Relaxed structures from a DFT study of Rh(C2H4)2 adsorbed on Rh(100)

They can include metastable forms and reference structures, such as a clean host or a free molecule. Learned potentials proposed many of the starting structures, and made any amorphous part.

A slab (C4H8Rh81), relaxed in rev-vdW-DF2 with the first 48 atoms held:
93
Lattice="10.7803 0 0 0 10.7803 0 0 0 25" pbc="T T F"
Rh 0 0 6
Rh 2.695 0 6
Rh 5.39 0 6
Rh 8.085 0 6
Rh 0 2.695 6
Rh 2.695 2.695 6
Rh 5.39 2.695 6
Rh 8.085 2.695 6
Rh 0 5.39 6
Rh 2.695 5.39 6
Rh 5.39 5.39 6
Rh 8.085 5.39 6
Rh 0 8.085 6
Rh 2.695 8.085 6
Rh 5.39 8.085 6
Rh 8.085 8.085 6
Rh 1.347 1.347 7.906
Rh 4.043 1.347 7.906
Rh 6.738 1.347 7.906
Rh 9.433 1.347 7.906
Rh 1.347 4.043 7.906
Rh 4.043 4.043 7.906
Rh 6.738 4.043 7.906
Rh 9.433 4.043 7.906
Rh 1.347 6.738 7.906
Rh 4.043 6.738 7.906
Rh 6.738 6.738 7.906
Rh 9.433 6.738 7.906
Rh 1.347 9.433 7.906
Rh 4.043 9.433 7.906
Rh 6.738 9.433 7.906
Rh 9.433 9.433 7.906
Rh 0 0 9.811
Rh 2.695 0 9.811
Rh 5.39 0 9.811
Rh 8.085 0 9.811
Rh 0 2.695 9.811
Rh 2.695 2.695 9.811
Rh 5.39 2.695 9.811
Rh 8.085 2.695 9.811
Rh 0 5.39 9.811
Rh 2.695 5.39 9.811
Rh 5.39 5.39 9.811
Rh 8.085 5.39 9.811
Rh 0 8.085 9.811
Rh 2.695 8.085 9.811
Rh 5.39 8.085 9.811
Rh 8.085 8.085 9.811
Rh 1.344 1.347 11.741
Rh 9.44 1.337 11.734
Rh 4.053 1.354 11.726
Rh 6.747 1.35 11.723
Rh 1.355 4.041 11.742
Rh 4.041 4.048 11.741
Rh 6.734 4.043 11.724
Rh 9.433 4.039 11.724
Rh 1.342 6.742 11.74
Rh 4.033 6.746 11.741
Rh 6.736 6.735 11.723
Rh 9.431 6.736 11.726
Rh 4.039 9.435 11.745
Rh 6.737 9.433 11.726
Rh 9.436 9.424 11.732
Rh 1.351 9.435 11.751
Rh 5.418 0.004 13.54
Rh 5.407 2.704 13.548
Rh 10.765 2.702 13.548
Rh 10.77 5.38 13.544
Rh 8.073 8.077 13.545
Rh 2.749 0.046 13.647
Rh 8.089 -0.001 13.551
Rh 10.749 0.014 13.596
Rh 2.701 2.677 13.613
Rh 8.084 2.698 13.554
Rh 2.694 5.401 13.562
Rh 5.394 5.395 13.556
Rh 8.083 5.386 13.554
Rh 2.713 8.075 13.604
Rh 5.396 8.08 13.553
Rh 10.759 8.058 13.615
Rh 1.29 9.465 15.342
C 2.679 2.051 15.64
C 2.86 0.587 15.671
H 3.849 0.242 16.006
H 1.705 2.413 15.999
H 3.521 2.629 16.052
H 9.802 7.973 16.116
H 2.064 0.105 16.348
H 0.557 6.964 16.302
C 0.088 7.949 16.366
C 0.609 8.916 17.256
H 10.741 9.707 17.647
H 1.478 8.677 17.877

A slab (C4H8Rh81), relaxed in rev-vdW-DF2 with the first 48 atoms held:
93
Lattice="10.7803 0 0 0 10.7803 0 0 0 25" pbc="T T F"
Rh 0 0 6
Rh 2.695 0 6
Rh 5.39 0 6
Rh 8.085 0 6
Rh 0 2.695 6
Rh 2.695 2.695 6
Rh 5.39 2.695 6
Rh 8.085 2.695 6
Rh 0 5.39 6
Rh 2.695 5.39 6
Rh 5.39 5.39 6
Rh 8.085 5.39 6
Rh 0 8.085 6
Rh 2.695 8.085 6
Rh 5.39 8.085 6
Rh 8.085 8.085 6
Rh 1.347 1.347 7.906
Rh 4.043 1.347 7.906
Rh 6.738 1.347 7.906
Rh 9.433 1.347 7.906
Rh 1.347 4.043 7.906
Rh 4.043 4.043 7.906
Rh 6.738 4.043 7.906
Rh 9.433 4.043 7.906
Rh 1.347 6.738 7.906
Rh 4.043 6.738 7.906
Rh 6.738 6.738 7.906
Rh 9.433 6.738 7.906
Rh 1.347 9.433 7.906
Rh 4.043 9.433 7.906
Rh 6.738 9.433 7.906
Rh 9.433 9.433 7.906
Rh 0 0 9.811
Rh 2.695 0 9.811
Rh 5.39 0 9.811
Rh 8.085 0 9.811
Rh 0 2.695 9.811
Rh 2.695 2.695 9.811
Rh 5.39 2.695 9.811
Rh 8.085 2.695 9.811
Rh 0 5.39 9.811
Rh 2.695 5.39 9.811
Rh 5.39 5.39 9.811
Rh 8.085 5.39 9.811
Rh 0 8.085 9.811
Rh 2.695 8.085 9.811
Rh 5.39 8.085 9.811
Rh 8.085 8.085 9.811
Rh 1.346 1.341 11.734
Rh 4.046 1.349 11.725
Rh 6.748 1.358 11.748
Rh 1.336 4.03 11.734
Rh 4.03 4.046 11.72
Rh 9.427 4.036 11.747
Rh 6.724 4.051 11.72
Rh 1.347 6.733 11.72
Rh 4.044 6.742 11.717
Rh 6.742 6.739 11.738
Rh 9.423 6.729 11.739
Rh 1.357 9.426 11.713
Rh 4.052 9.432 11.723
Rh 6.75 9.446 11.745
Rh 9.434 9.439 11.743
Rh 9.433 1.345 11.753
Rh 5.36 2.704 13.539
Rh 0.022 5.394 13.547
Rh 2.693 5.393 13.549
Rh 5.359 5.404 13.539
Rh 0.012 8.071 13.541
Rh 2.711 10.768 13.541
Rh 5.388 0.002 13.556
Rh 8.074 0.015 13.618
Rh 0.018 2.695 13.604
Rh 2.69 2.695 13.552
Rh 8.085 5.427 13.612
Rh 2.698 8.082 13.55
Rh 5.389 8.089 13.555
Rh 8.088 8.101 13.556
Rh 0.057 10.747 13.596
Rh 8.017 2.744 13.687
Rh 9.461 1.382 15.338
H 8.121 4.987 15.444
C 7.876 3.853 15.487
H 6.824 3.753 15.791
H 0.702 10.379 16.134
H 9.816 9.591 16.272
C 8.833 3.161 16.357
C 10.421 10.494 16.38
H 9.783 3.684 16.536
C 10.022 0.722 17.282
H 8.386 2.771 17.282
H 10.756 1.419 17.697
H 9.114 0.593 17.878

A slab (C4H8Rh81), relaxed in rev-vdW-DF2 with the first 48 atoms held:
93
Lattice="10.7803 0 0 0 10.7803 0 0 0 25" pbc="T T F"
Rh 0 0 6
Rh 2.695 0 6
Rh 5.39 0 6
Rh 8.085 0 6
Rh 0 2.695 6
Rh 2.695 2.695 6
Rh 5.39 2.695 6
Rh 8.085 2.695 6
Rh 0 5.39 6
Rh 2.695 5.39 6
Rh 5.39 5.39 6
Rh 8.085 5.39 6
Rh 0 8.085 6
Rh 2.695 8.085 6
Rh 5.39 8.085 6
Rh 8.085 8.085 6
Rh 1.347 1.347 7.906
Rh 4.043 1.347 7.906
Rh 6.738 1.347 7.906
Rh 9.433 1.347 7.906
Rh 1.347 4.043 7.906
Rh 4.043 4.043 7.906
Rh 6.738 4.043 7.906
Rh 9.433 4.043 7.906
Rh 1.347 6.738 7.906
Rh 4.043 6.738 7.906
Rh 6.738 6.738 7.906
Rh 9.433 6.738 7.906
Rh 1.347 9.433 7.906
Rh 4.043 9.433 7.906
Rh 6.738 9.433 7.906
Rh 9.433 9.433 7.906
Rh 0 0 9.811
Rh 2.695 0 9.811
Rh 5.39 0 9.811
Rh 8.085 0 9.811
Rh 0 2.695 9.811
Rh 2.695 2.695 9.811
Rh 5.39 2.695 9.811
Rh 8.085 2.695 9.811
Rh 0 5.39 9.811
Rh 2.695 5.39 9.811
Rh 5.39 5.39 9.811
Rh 8.085 5.39 9.811
Rh 0 8.085 9.811
Rh 2.695 8.085 9.811
Rh 5.39 8.085 9.811
Rh 8.085 8.085 9.811
Rh 1.353 1.346 11.741
Rh 4.051 1.337 11.741
Rh 6.74 1.344 11.745
Rh 9.439 1.358 11.726
Rh 1.348 4.039 11.724
Rh 4.04 4.04 11.723
Rh 6.737 4.042 11.726
Rh 9.435 4.052 11.723
Rh 1.344 6.738 11.724
Rh 4.041 6.736 11.726
Rh 6.729 6.741 11.732
Rh 9.422 6.745 11.734
Rh 1.346 9.44 11.742
Rh 4.046 9.428 11.74
Rh 9.433 9.429 11.741
Rh 6.74 9.436 11.751
Rh 0.009 2.712 13.548
Rh 8.089 2.723 13.54
Rh 5.382 5.378 13.545
Rh 0.007 8.07 13.548
Rh 2.685 8.074 13.544
Rh 5.38 0.017 13.605
Rh 10.762 0.006 13.613
Rh 8.131 0.054 13.647
Rh 2.7 2.699 13.556
Rh 5.385 2.701 13.553
Rh 0.003 5.389 13.554
Rh 2.691 5.388 13.554
Rh 8.085 5.394 13.551
Rh 5.363 8.064 13.615
Rh 8.1 8.054 13.596
Rh 2.706 10.779 13.562
Rh 6.769 9.376 15.342
C 10.134 10.765 15.64
C 8.671 0.169 15.67
H 8.329 1.16 16.004
H 10.494 9.79 16
H 10.714 0.825 16.052
H 5.302 7.094 16.117
H 4.274 8.617 16.303
H 8.187 10.157 16.349
C 5.265 8.161 16.367
C 6.225 8.693 17.257
H 7.023 8.054 17.65
H 5.976 9.562 17.876

A slab (C4H8Rh81), relaxed in rev-vdW-DF2 with the first 48 atoms held:
93
Lattice="10.7803 0 0 0 10.7803 0 0 0 25" pbc="T T F"
Rh 0 0 6
Rh 2.695 0 6
Rh 5.39 0 6
Rh 8.085 0 6
Rh 0 2.695 6
Rh 2.695 2.695 6
Rh 5.39 2.695 6
Rh 8.085 2.695 6
Rh 0 5.39 6
Rh 2.695 5.39 6
Rh 5.39 5.39 6
Rh 8.085 5.39 6
Rh 0 8.085 6
Rh 2.695 8.085 6
Rh 5.39 8.085 6
Rh 8.085 8.085 6
Rh 1.347 1.347 7.906
Rh 4.043 1.347 7.906
Rh 6.738 1.347 7.906
Rh 9.433 1.347 7.906
Rh 1.347 4.043 7.906
Rh 4.043 4.043 7.906
Rh 6.738 4.043 7.906
Rh 9.433 4.043 7.906
Rh 1.347 6.738 7.906
Rh 4.043 6.738 7.906
Rh 6.738 6.738 7.906
Rh 9.433 6.738 7.906
Rh 1.347 9.433 7.906
Rh 4.043 9.433 7.906
Rh 6.738 9.433 7.906
Rh 9.433 9.433 7.906
Rh 0 0 9.811
Rh 2.695 0 9.811
Rh 5.39 0 9.811
Rh 8.085 0 9.811
Rh 0 2.695 9.811
Rh 2.695 2.695 9.811
Rh 5.39 2.695 9.811
Rh 8.085 2.695 9.811
Rh 0 5.39 9.811
Rh 2.695 5.39 9.811
Rh 5.39 5.39 9.811
Rh 8.085 5.39 9.811
Rh 0 8.085 9.811
Rh 2.695 8.085 9.811
Rh 5.39 8.085 9.811
Rh 8.085 8.085 9.811
Rh 1.348 1.338 11.723
Rh 4.038 1.346 11.717
Rh 9.432 1.344 11.725
Rh 6.734 1.36 11.72
Rh 1.355 4.032 11.713
Rh 4.048 4.043 11.72
Rh 9.44 4.044 11.734
Rh 6.751 4.054 11.734
Rh 1.341 6.736 11.743
Rh 4.051 6.747 11.739
Rh 6.744 6.744 11.747
Rh 1.334 9.42 11.745
Rh 4.042 9.428 11.738
Rh 6.729 9.446 11.719
Rh 9.422 9.422 11.748
Rh 9.435 6.737 11.753
Rh 5.376 0.031 13.539
Rh 8.076 0.03 13.539
Rh 0.012 2.679 13.541
Rh 5.388 2.696 13.549
Rh 2.71 5.378 13.541
Rh 5.386 5.368 13.547
Rh 2.691 0.001 13.555
Rh 10.778 0.002 13.556
Rh 2.698 2.692 13.55
Rh 8.086 2.7 13.552
Rh 0.035 5.333 13.596
Rh 8.085 5.372 13.604
Rh 2.679 8.083 13.556
Rh 5.354 8.085 13.613
Rh 10.764 8.095 13.618
Rh 8.036 8.154 13.687
Rh 9.395 6.708 15.338
H 5.794 8.053 15.445
C 6.928 8.298 15.488
H 7.028 9.351 15.788
H 0.362 4.652 16.129
H 1.186 6.3 16.262
C 0.269 5.716 16.373
C 7.622 7.344 16.36
H 7.099 6.395 16.545
C 10.054 6.137 17.279
H 8.013 7.798 17.282
H 9.347 5.416 17.699
H 10.205 7.043 17.873

A slab (C4H8Rh81), relaxed in rev-vdW-DF2 with the first 48 atoms held:
93
Lattice="10.7803 0 0 0 10.7803 0 0 0 25" pbc="T T F"
Rh 0 0 6
Rh 2.695 0 6
Rh 5.39 0 6
Rh 8.085 0 6
Rh 0 2.695 6
Rh 2.695 2.695 6
Rh 5.39 2.695 6
Rh 8.085 2.695 6
Rh 0 5.39 6
Rh 2.695 5.39 6
Rh 5.39 5.39 6
Rh 8.085 5.39 6
Rh 0 8.085 6
Rh 2.695 8.085 6
Rh 5.39 8.085 6
Rh 8.085 8.085 6
Rh 1.347 1.347 7.906
Rh 4.043 1.347 7.906
Rh 6.738 1.347 7.906
Rh 9.433 1.347 7.906
Rh 1.347 4.043 7.906
Rh 4.043 4.043 7.906
Rh 6.738 4.043 7.906
Rh 9.433 4.043 7.906
Rh 1.347 6.738 7.906
Rh 4.043 6.738 7.906
Rh 6.738 6.738 7.906
Rh 9.433 6.738 7.906
Rh 1.347 9.433 7.906
Rh 4.043 9.433 7.906
Rh 6.738 9.433 7.906
Rh 9.433 9.433 7.906
Rh 0 0 9.811
Rh 2.695 0 9.811
Rh 5.39 0 9.811
Rh 8.085 0 9.811
Rh 0 2.695 9.811
Rh 2.695 2.695 9.811
Rh 5.39 2.695 9.811
Rh 8.085 2.695 9.811
Rh 0 5.39 9.811
Rh 2.695 5.39 9.811
Rh 5.39 5.39 9.811
Rh 8.085 5.39 9.811
Rh 0 8.085 9.811
Rh 2.695 8.085 9.811
Rh 5.39 8.085 9.811
Rh 8.085 8.085 9.811
Rh 1.35 1.345 11.738
Rh 9.431 1.346 11.722
Rh 6.728 1.353 11.743
Rh 1.36 4.03 11.74
Rh 4.045 4.04 11.738
Rh 6.741 4.045 11.73
Rh 9.441 4.047 11.722
Rh 1.343 6.73 11.722
Rh 4.044 6.74 11.722
Rh 6.743 6.74 11.723
Rh 9.433 6.738 11.722
Rh 1.345 9.43 11.73
Rh 4.037 9.442 11.743
Rh 6.733 9.438 11.731
Rh 9.43 9.428 11.723
Rh 4.045 1.345 11.778
Rh 8.123 2.701 13.537
Rh 10.779 2.696 13.549
Rh 2.694 5.391 13.549
Rh 5.4 5.42 13.54
Rh 2.689 8.048 13.537
Rh 10.749 10.77 13.54
Rh 2.667 2.724 13.608
Rh 8.091 5.393 13.552
Rh 10.778 5.392 13.556
Rh 5.393 8.089 13.55
Rh 8.085 8.085 13.556
Rh 10.778 8.08 13.552
Rh 5.411 10.759 13.604
Rh 8.081 10.777 13.55
Rh 5.438 2.712 13.652
Rh 2.678 10.732 13.652
Rh 3.931 1.46 15.43
H 5.867 3.711 15.377
H 1.672 10.312 15.37
C 5.569 2.795 15.983
C 2.588 10.608 15.98
H 6.425 2.205 16.323
H 3.173 9.751 16.324
H 1.543 1.605 16.685
H 3.797 3.842 16.697
C 2.408 0.95 16.831
C 4.45 2.975 16.838
H 2.804 0.919 17.849
H 4.481 2.573 17.853
